First-principles data

F/Si(100) at a coverage of 13.5 atoms/nm² (starting from the clean p(2×2) buckled-dimer surface), one impact of a neutral 25 eV Ne atom, normal incidence, impact parameter 0.72 Å to F (1.0 Å above the top) and 1.81 Å to Si (0.2 Å below the top), slab at 0 K, at the instant of peak force on the projectile; r2SCAN meta-GGA (remark: not checked against measurements; one trajectory, not a mean); potential energy relative to the slab at rest and the projectile at infinity 9.46 eV
protolytic elimination of HCl from RhCl3 + HBr to form RhBrCl2 in the gas phase; PW6B95-D3(BJ)//ωB97X-D3(BJ) (remark: the same calculation in ωB97M-V missed its lab check on transition metals' reaction enthalpies; a ground state's spin is unsure); enthalpy of reaction at 298 K -26.3 kJ/mol
amorphous In-Zn oxide (In:Zn = 2:1), In atom (bonded to 5 O; to 6 O without the defect; 2.83 Å from the defect) at interstitial H (charge +1; as a hydroxyl; nearest metals Zn at 2.4 Å, In at 2.6 Å, In at 2.8 Å, In at 2.9 Å and In at 3.0 Å); LAK on r²SCAN geometries (remark: such values missed their lab check, which had only other elements; a learned potential made the glass; the structure isn't a minimum in HSE06); nuclear quadrupole interaction constant C_Q(¹¹⁵In) -61 MHz
bare zinc-blende ZnS(110), etch step Br2(g) → Br (on 1 S) + Br (on 2 Zn) (Br2 breaking its Br-Br bond), 1.22 nm² cell; rev-vdW-DF2//r²SCAN+rVV10 (remark: not checked against measurements; a lower path may exist); E(TS) − E(adsorbed state) 0.43 eV; energy of the transition state relative to the isolated reactants -0.37 eV; barrier height for the reverse reaction 0.04 eV
amorphous In-Ga-O with In:Ga = 2:1, O atom (bonded to 3 In and 1 Ga; to 2 In and 1 Ga without the defect; 3.69 Å from the defect) at interstitial H (charge +1; as a hydroxyl; nearest metals In at 2.6 Å, In at 2.8 Å, In at 2.8 Å, Ga at 3.3 Å and In at 3.6 Å); r2SCAN meta-GGA (remark: not checked against measurements; a learned potential made the glass; without the cell's charged background, about 0.2 eV higher per unit of positive charge; with the core hole its sign may differ); initial-state O 1s core-level binding energy shift relative to the O average in the defect-free film -0.21 eV; initial-state O 1s core-level shift (CLS) from the same atom's binding energy in the pristine structure 0.50 eV
amorphous Ga-Zn-O with Ga:Zn = 2:1, Zn atom (bonded to 4 O; 3.28 Å from the defect) at an O vacancy holding two H (charge +2; as one H on metal and a hydroxyl; the missing O was bonded to 2 Ga and 2 Zn; nearest metals Ga at 1.9 Å, Zn at 1.9 Å, Ga at 2.4 Å, Zn at 2.5 Å and Zn at 3.3 Å); r2SCAN meta-GGA (remark: such values missed their lab check; a learned potential made the glass; the sign means little, as η is near 1); ⁶⁷Zn quadrupole coupling constant (C_Q) 16.6 MHz; asymmetry parameter of the nuclear quadrupole interaction 0.98
hexafluorobutadiene adsorbed on bare TiN(111), ending in Ti, molecular adsorption, coverage 1.08 nm⁻²; r²SCAN+rVV10 (remark: this method missed its lab check; the slab's magnetism is unchecked; the slab's magnetism is probably much exaggerated; at best metastable, as a reacted form is lower in r2SCAN+rVV10); E_ad (negative values indicate attraction to the surface) -0.58 eV
monoclinic ZrO2 (P21/c), Sc on Zr's site next to interstitial H, charge +1, spin 1/2, about C1 symmetry, nucleus: Sc with 7 O at 2.11 to 2.27 Å and 1 H at 2.28 Å, part of the defect, 2.27 Å from the atom with the most spin; r²SCAN on HSE06 geometries (remark: a lower, rearranged state exists); net unpaired spin inside the atomic Voronoi polyhedron -0.011 electrons
polar orthorhombic (Pca21) HfO2 with Sr on 6.25% of the cation sites and compensating vacancies on 3.12% of the O sites, (001) layer under equibiaxial strain of 0%, one Hf30Sr2O62 special quasi-random cell, domain-wall-free switching through Pbcm with oxygen displaced across the cation layers; r²SCAN+rVV10 (remark: not checked against measurements); energy barrier for polarization reversal 145.5 meV per formula unit; ΔE(reversed − initial), same dopant site occupancy 0.0 meV per formula unit; P_s = ΔP/2 along the c axis 63.2 μC/cm²
C (Fd-3m), W on C's site at the Lomer edge dislocation, Burgers vector 1/2⟨110⟩, line along ⟨110⟩, glide plane (001), core structure: 5/7 ring, one defect per 10.1 Å of line; dielectric-dependent r²SCAN hybrid on r²SCAN geometries (remark: the same calculation in r2SCAN missed its lab check in Si; the crystal between the cell's cores is strongly sheared); segregation energy to the dislocation for charge state 0, sign chosen so that positive means attraction 8.06 eV
β-Ga2O3 (space group C2/m) doped with 6.3×10²⁰ cm⁻³ Pb substituting for 1.67% of the Ga, ordered array of neutral impurities, 6 nearest-neighbor O, pure host's r2SCAN lattice, local symmetry C_s, spin-orbit coupling neglected; r2SCAN meta-GGA (remark: not checked against measurements; another form is close in energy, and other methods may prefer it; one dopant per cell can't show mixed charge states); number of itinerant carriers in the host bands per dopant 0.00
amorphous Ga-Zn oxide (Ga:Zn = 5:1), O atom (neighbours Ga at 1.87 Å (which has 4 O), Ga at 1.95 Å (5 O), Ga at 2.00 Å (4 O); 1.79 Å from the defect) at an O vacancy with one H 2.9 Å away (charge 0; as H on metal; the missing O was bonded to 3 Ga; the metals nearest to the vacant site are Ga at 1.7 Å, Ga at 1.8 Å, Ga at 2.2 Å, Ga at 3.4 Å and Ga at 3.4 Å); HSE06 on r²SCAN geometries (remark: a learned potential made the glass; this form is never the stable one in HSE06); s-orbital spin population in the atom's PAW sphere 0.008 electrons; on-site p spin magnetisation within the PAW radius 0.063 electrons
P21/c HfO2 with 6.25% of the cations replaced by Sr and 6.25% by W, zero pressure, one Hf28Sr2W2O64 SQS; r2SCAN meta-GGA (remark: not checked against measurements); smallest pseudocubic lattice constant 5.143 angstrom; intermediate pseudocubic lattice constant 5.205 angstrom; longest edge of the pseudocubic cell 5.319 angstrom
the reaction Ti(N(CH3)2)2Cl2* → Ti(N(CH3)2)2Cl* + Cl* on Si-terminated C54-TiSi2(111) precovered with 17.6 Ti per nm², 1.36 nm² cell; RPBE//rev-vdW-DF2 (remark: the program warned about an electronic state); E_TS − E(gas-phase reactant) -2.16 eV; ΔE_a,app (covered − clean), with gas-phase reference states -3.24 eV
ordered Hf0.5Zr0.5O2 (Pc), F-C pair (F_O–C_O), polar orthorhombic phase, Hf and Zr in alternate (001) planes, charge 0, spin 1/2, on the O site with 1 Hf and 2 Zr at a mean 2.11 Å and the O site with 2 Hf and 2 Zr at a mean 2.19 Å, about C1 symmetry, nucleus: Hf with 6 O at 2.07 to 2.31 Å and 1 C at 2.26 Å, 2.26 Å from the atom with the most spin; HSE06 hybrid DFT (remark: this charge is never the stable one; the isotropic part lacks core polarization); isotropic hyperfine coupling constant of ¹⁷⁷Hf 82.3 MHz; ¹⁷⁷Hf dipolar HFC A_dip (A∥ = A_iso + 2A_dip) 12.9 MHz
reaction Ti(N(CH3)2)2Cl2* → Ti(N(CH3)2)Cl2* + N(CH3)2* on Al-terminated γ-TiAl(110) precovered with 7.3 Cl per nm², supercell area of 1.37 nm²; r²SCAN+rVV10//rev-vdW-DF2 (remark: the same calculation in rev-vdW-DF2 missed its lab check on clean surfaces' barriers; the surface itself rearranges; the layer rearranges into a lower form than its reference; the layer has a lower arrangement that the search missed; counts from the reactant's rearranged layer; the top may be too high, as its layer is in a higher form than the reactant's; the search may have missed a lower arrangement of the layer; may include a further rebuilding of the surface; the layer is metastable; the slab's lower magnetic state isn't used); activation energy from the adsorbed reactant 0.84 eV
splitting of surface-bound CoCl2 into surface-bound CoCl and Cl on the Al/Co-terminated (110) face of CoAl already carrying 5.5 C2H5 adsorbates per square nanometer, supercell area of 0.91 nm²; harmonic transition-state theory on rev-vdW-DF2 (remark: this method missed its lab check on clean surfaces' barriers; the saddle has no imaginary mode on a rigid slab; the layer rearranges into a higher form than its reference, and a lower one may exist; the search may have missed a lower arrangement of the layer); decadic logarithm of the reactive sticking coefficient at 300 °C in the absence of blocking by the layer 0.0
a-In–Ga–Zn–O with cation ratio In:Ga:Zn = 5:1:3, O atom (bonded to 3 In at 2.07 to 2.19 Å), pristine, quenched model 6; HSE06 on r²SCAN geometries (remark: such values missed their lab check; a learned potential made the glass); nuclear quadrupole coupling constant C_Q of ¹⁷O 3.75 MHz
Ti2CN (I41/amd), Os migration by the vacancy mechanism, an ordered alloy, on Ti's site, paired with a vacancy of Ti; PBEsol on r²SCAN geometries (remark: the same calculation in r2SCAN missed its lab check); activation energy of diffusion at a fixed vacancy concentration 3.94 eV
zinc-blende GaAs (F-43m), Sn on As's site, charge 0, spin 1/2, about C1 symmetry, nucleus: Ga with 3 As at 2.43 to 2.45 Å and 1 Sn at 2.65 Å, 2.65 Å from the atom with the most spin; DD-PBE0 on HSE06 geometries (remark: probably depends on the cell's size; sensitive to the k-mesh; the isotropic part lacks core polarization); A_iso(⁶⁹Ga) 54.4 MHz; dipolar hyperfine coupling T(⁶⁹Ga) (A∥ = A_iso + 2T) 34.8 MHz
RhAl (Pm-3m), vacancy-mediated migration of Mo, Rh-site substitutional–vacancy pair, vacancy also on the Rh site; RPBE on r²SCAN geometries (remark: not checked against measurements); binding energy of the solute–vacancy pair (positive values mean binding) -0.06 eV
ordered In0.5Al0.5P (P-4m2), Mg atom occupying an Al lattice site; r2SCAN meta-GGA; Q_Bader(Mg), q = 0 1.62 e; Q_Bader(Mg), q = -1 1.62 e
protolytic ligand exchange Rh(Me-amd)(CO)2 + HI → RhI(CO)2 + HMe-amd in the gas phase, HMe-amd: N,N'-dimethylacetamidine, Me-amd: N,N'-dimethylacetamidinate; ωB97M-V//ωB97X-D3(BJ) (remark: this method missed its lab check on transition metals' reaction enthalpies); reaction free energy ΔG at 100 °C and 1 bar -2.4 kJ/mol; reaction free energy ΔG at 200 °C and 1 bar -7.9 kJ/mol; reaction free energy ΔG at 300 °C and 1 bar -13.5 kJ/mol; reaction free energy ΔG at 400 °C and 1 bar -19.0 kJ/mol
a-In–Ga–Zn–O with cation ratio In:Ga:Zn = 4:2:3, O atom (bonded to 3 In; 3.26 Å from the defect) at interstitial H (charge +1; as a hydroxyl; nearest metals In at 2.6 Å, In at 2.7 Å, In at 2.8 Å, In at 2.9 Å and Ga at 3.1 Å); HSE06 on r²SCAN geometries (remark: such values missed their lab check; a learned potential made the glass); nuclear quadrupole coupling constant C_Q of ¹⁷O 6.00 MHz